Calculations on oxygen vacancy containing a single hydrogen atom, low-density amorphous InGaZnO4, 5.53 g/cc (charge 0, with H bonded to Ga at 1.66 Å, Zn at 1.75 Å, and 2.65 Å from the nearest O) with r2SCAN (remark: a learned potential made the glass) yield a Bader charge of H of -0.47 e. Calculations on single hydrogen atom at an oxygen vacancy site in amorphous In-Ga-Zn oxide, cation ratio In:Ga:Zn = 5:1:6 (charge 0, with H bonded to Zn at 1.72 Å, Zn at 1.79 Å, and 2.59 Å from the nearest O) with r2SCAN (remark: a learned potential made the glass) yield a Bader charge of H of -0.46 e. With r²SCAN (VASP), we obtain for H occupying an interstitial site at a (111) extrinsic fault in Si [#227] (charge +1) a Bader charge of H at the lowest-energy site in or adjacent to the fault of -0.7 e, a minimum H–Si separation for the most stable site at or adjacent to the fault of 1.591 Å, a QTAIM charge of H at a site remote from the fault of -0.7 e and a d_min(H–Si) far from the fault of 1.585 Å. Calculations on the H–vacancy complex in Nb [#229] (H next to 5 Nb) with r2SCAN yield a Bader charge on H of -0.58 e and a hydrogen atomic volume V from Bader partitioning of 6.1 Å3. With r2SCAN, we obtain for interstitial H in amorphous In-Ga-Zn oxide (In:Ga:Zn = 10:1:1) (charge 0, with H bonded to Zn at 1.83 Å, In at 2.44 Å, and 2.24 Å from the nearest O) (remark: a learned potential made the glass) a Bader charge of H of -0.13 e. With r2SCAN, we obtain for an O vacancy holding one H in amorphous In-Ga-Zn oxide (In:Ga:Zn = 3:2:1) (charge 0, with H bonded to Ga at 1.76 Å, In at 2.00 Å, In at 2.35 Å, and 2.55 Å from the nearest O) (remark: a learned potential made the glass) a Bader charge of H of -0.48 e. With r2SCAN, we obtain for single hydrogen atom at an oxygen vacancy site in amorphous In-Ga-Zn oxide, cation ratio In:Ga:Zn = 1:1:2 (charge 0, with H bonded to Ga at 1.61 Å, Ga at 1.79 Å, and 2.48 Å from the nearest O) (remark: a learned potential made the glass) a Bader charge of H of -0.46 e. Calculations on H interstitial in amorphous In-Ga-Zn-O (In:Ga:Zn = 2:1:2) (charge 0, with H bonded to Zn at 1.70 Å, and 2.32 Å from the nearest O) with r2SCAN (remark: a learned potential made the glass) yield a Bader charge of H of -0.09 e. With r2SCAN, we obtain for an O vacancy holding one H in amorphous Ga-Zn oxide (Ga:Zn = 1:1) (charge 0, with H bonded to Ga at 1.63 Å, Zn at 1.86 Å, and 2.52 Å from the nearest O) (remark: a learned potential made the glass) a Bader charge of H of -0.45 e. With r2SCAN, we obtain for an additional H atom in a-Pd80Si20 (in one cell, at the most stable site, with nearby atoms Pd 1.78, Pd 1.81, Pd 1.85, Pd 1.87 Å away) (remark: a learned potential made the glass) a Bader charge on H of -0.08 e, an approximate partial volume of H of 3.7 Å3 and a maximum host-atom displacement (Si atom) of 0.10 Å. Calculations on hydrogen trapped by the niobium vacancy in Al3Nb [#139] (H next to 4 Al) with r2SCAN yield a Bader charge on H of -0.93 e and a hydrogen atomic volume V from Bader partitioning of 8.8 Å3. With r2SCAN, we obtain for an O vacancy holding one H in amorphous In-Ga-Zn oxide (In:Ga:Zn = 1:3:6) (charge 0, with H bonded to Ga at 1.56 Å, Zn at 1.98 Å, and 2.17 Å from the nearest O) (remark: a learned potential made the glass) a Bader charge of H of -0.43 e. With r2SCAN, we obtain for H migration by the interstitial mechanism in Mo [Im-3m] (at the highest saddle for diffusion in three dimensions, H next to 5 Mo) a Bader charge on H of -0.52 e and a hydrogen atomic volume V from Bader partitioning of 3.5 Å3. Calculations on single hydrogen atom at an oxygen vacancy site in amorphous In-Ga-Zn oxide, cation ratio In:Ga:Zn = 1:2:1 (charge 0, with H bonded to Ga at 1.69 Å, In at 2.23 Å, and 2.56 Å from the nearest O) with r2SCAN (remark: a learned potential made the glass) yield a Bader charge of H of -0.43 e. Calculations on a single H trapped at an O vacancy in amorphous Ga–Zn–O with an Ga:Zn cation ratio of 1:2 (charge 0, with H bonded to Ga at 1.57 Å, and 2.48 Å from the nearest O) with r2SCAN (remark: a learned potential made the glass) yield a Bader charge of H of -0.42 e. Calculations on single hydrogen atom at an oxygen vacancy site in amorphous In-Ga-Zn oxide, cation ratio In:Ga:Zn = 3:1:1 (charge 0, with H bonded to Ga at 1.58 Å, In at 2.23 Å, and 2.29 Å from the nearest O) with r2SCAN (remark: a learned potential made the glass) yield a Bader charge of H of -0.39 e. With r2SCAN, we obtain for hydrogen trapped by the silicon vacancy in TiSi [#62] (H next to 3 Ti) a Bader charge on H of -0.65 e and a hydrogen atomic volume V from Bader partitioning of 6.9 Å3. With r2SCAN, we obtain for interstitial hydrogen diffusion in ZrSi2 [#63] (at the highest saddle for diffusion in three dimensions, H next to 2 Si and 2 Zr) a Bader charge on H of -0.70 e and a hydrogen atomic volume V from Bader partitioning of 4.8 Å3. With r2SCAN, we obtain for H migration by the interstitial mechanism in TaB2 [P6/mmm] (at the highest saddle for diffusion in three dimensions, H next to 2 B) (remark: the real crystal is probably full of vacancies, unlike this ideal one) a Bader charge on H of -0.80 e and a hydrogen atomic volume V from Bader partitioning of 3.5 Å3. With r2SCAN, we obtain for interstitial H in amorphous In-Ga-Zn oxide (In:Ga:Zn = 4:2:3) (charge 0, with H bonded to Zn at 1.78 Å, and 2.09 Å from the nearest O) (remark: a learned potential made the glass) a Bader charge of H of -0.06 e. Calculations on H on an interstitial site at the growth-type I1 stacking fault on (0001) in AlN [#186] (charge +1) with r2SCAN yield a Bader charge on H at the most stable fault site of 0.39 e, a nearest-neighbor distance of H at the most stable fault site of 1.036 Å, a QTAIM charge of H at a site remote from the fault of 0.22 e and a nearest-neighbor distance of H far from the fault of 1.009 Å. Calculations on V_O containing one H in a-Ga2O3 (charge 0, with H bonded to Ga at 1.66 Å, Ga at 2.15 Å, and 2.47 Å from the nearest O) with r2SCAN (remark: a learned potential made the glass) yield a Bader charge of H of -0.48 e. Calculations on an O vacancy holding one H in amorphous In-Ga oxide (In:Ga = 1:1) (charge 0, with H bonded to In at 1.85 Å, In at 1.94 Å, and 2.70 Å from the nearest O) with r2SCAN (remark: a learned potential made the glass) yield a Bader charge of H of -0.43 e. With r2SCAN, we obtain for interstitial H in amorphous In-Ga-Zn oxide (In:Ga:Zn = 3:1:2) (charge 0, with H bonded to Zn at 1.68 Å, Zn at 1.79 Å, and 2.58 Å from the nearest O) (remark: a learned potential made the glass) a Bader charge of H of -0.31 e.